{"compound": "amorphous InGaO_x (In/Ga = 1/5)", "system": "Ga atom (with a share of the trapped electrons; neighbours O at 1.88, 1.96, 2.02 and 2.06 Å; nearest metal Ga at 2.63 Å; 1.71 Å from the defect) at an O vacancy (charge 0; the missing O was bonded to 3 Ga; nearest metals Ga at 1.5 Å, Ga at 1.7 Å, Ga at 1.9 Å, Ga at 3.6 Å and Ga at 3.6 Å)", "method": "HSE06 on r²SCAN geometries", "remark": "such values missed their lab check; a learned potential made the glass", "⁷¹Ga NMR quadrupolar coupling parameter C_Q [MHz]": -15.6, "quadrupole asymmetry parameter η": 0.54}
{"compound": "bond cleavage in SiH2I2* giving SiH2I* + I* on Si-terminated C54-TiSi2(111) after preadsorption of 15.4 F atoms nm⁻²", "system": "supercell area of 1.36 nm²", "method": "rev-vdW-DF2", "remark": "this method missed its lab check on clean surfaces' barriers; the layer has a lower arrangement that the search missed; the surface itself rearranges; counts from the reactant's rearranged layer; the top may be too high, as its layer is in a higher form than the reactant's; may include a further rebuilding of the surface", "transition-state energy relative to the gas-phase reactant [eV]": 1.97}
{"compound": "hexagonal La2O3", "system": "Al interstitial defect (Al_i)", "method": "r2SCAN", "remark": "may be far off, from a poor partition", "aluminum Bader net charge at a total defect charge of 0 [e]": 1.43, "aluminum Bader net charge at a total defect charge of -1 [e]": 1.42}
{"compound": "reaction AlCl* → Al* + Cl* on Al/Rh-terminated RhAl(110) precovered with 4.9 AlCl per nm²", "system": "supercell area of 1.01 nm²", "method": "harmonic transition-state theory on optB88-vdW//rev-vdW-DF2", "remark": "the same calculation in rev-vdW-DF2 missed its lab check on clean surfaces' barriers; an adsorbed state may be short-lived; the barrier may be too high, as the path starts above the reactants' lowest state", "300 °C reverse rate constant per site at unit coverages, log10(k/s⁻¹)": 8.3}
{"compound": "HfSiO4", "space_group": "I4_1/amd, no. 141", "system": "P-for-Si substitution paired with antisite Si on the Hf sublattice (P_Si–Si_Hf), charge 0, spin 1/2, about C1 symmetry, nucleus: O with 2 Si at 1.66 to 1.78 Å and 1 Hf at 2.36 Å, 1.78 Å from the atom with the most spin", "method": "PBEsol on HSE06 geometries", "a_iso(¹⁷O) [MHz]": -98.8, "anisotropic ¹⁷O hyperfine coupling constant b (A∥ = a + 2b) [MHz]": -7.55, "¹⁷O NQCC [MHz]": -4.62, "net unpaired spin inside the atomic Voronoi polyhedron [electrons]": 0.055}
{"compound": "amorphous InGaO_x (In/Ga = 1/2)", "system": "O atom (bonded to 1 In and 2 Ga; 1.80 Å from the defect) at interstitial H (charge +1; as a hydroxyl; nearest metals Ga at 2.6 Å, Ga at 2.6 Å, Ga at 2.7 Å, Ga at 3.1 Å and In at 3.3 Å)", "method": "r2SCAN", "remark": "not checked against measurements; a learned potential made the glass; includes a lasting rearrangement of the glass; without the cell's charged background, about 0.2 eV higher per unit of positive charge; with the core hole its sign may differ", "O 1s binding energy shift in the initial-state approximation, relative to the O mean in the pristine film [eV]": 0.23, "initial-state contribution to the O 1s binding energy shift, referenced to the same atom with no defect present [eV]": 0.53}
{"compound": "amorphous GaZnO_x (Ga/Zn = 2/1)", "system": "H atom (neighbours Ga at 1.72 Å (which has 4 O), Ga at 1.73 Å (3 O); nearest O at 2.73 and 2.81 Å) at an O vacancy holding one H (charge -1; as H on metal; the missing O was bonded to 2 Ga and 1 Zn; nearest metals Ga at 1.8 Å, Ga at 1.9 Å, Ga at 3.1 Å, Ga at 3.1 Å and Zn at 3.3 Å)", "method": "HSE06 on r²SCAN geometries", "remark": "such values missed their lab check, which had only other elements; a learned potential made the glass; metals trap two of the electrons", "²H QCC (C_Q) [MHz]": 0.076, "quadrupole asymmetry parameter η": 0.19}
{"compound": "Ba- and Ta-codoped o-Hf0.5Zr0.5O2 (Pca2₁), Ba at 6.25% and Ta at 12.5% of the cation sublattice", "system": "stress-free boundary conditions, one quasirandom Hf13Zr13Ta4Ba2O64 simulation cell, whole-cell polarization switching that swaps polar and spacer layers", "method": "r²SCAN+rVV10", "remark": "another path to the same state is lower", "volume per cation at the transition state [Å³]": 36.56, "theoretical energy gap (at the transition state) [eV]": 3.79}